Computed values

r2SCAN meta-GGA gives Sr2CoPN (P2_1/m, no. 11) an energy separation to the next valence band of the same spin of 0.00 eV.

r2SCAN+U predicts that YMnAlO5 (Pbam, no. 55) has an energy separation to the next valence band of the same spin of 0.01 eV.